First-principles data

thermal ALD recipe for Ru on Ru(10-15) (Ru(acac)3 dose, purge, N2H4 dose, purge), doses: 10 Pa for 2 s then 100 Pa for 10 s, with 5 s purges, acac: acetylacetonate
functional: a mean-field microkinetic model on rev-vdW-DF2 (worse than guessing on published processes)
remark: this model missed its lab check; every site acts as a step edge in the model; the precursor already loosens a ligand as it lands; the model has no sink for the precursor's carbon, so any that stays limits growth; no growth of Ru, with solid C favoured; that may be false, as this functional puts deposition too far uphill; not yet steady
net Ru deposition per ALD cycle at 100 °C: 0.00 atoms/nm²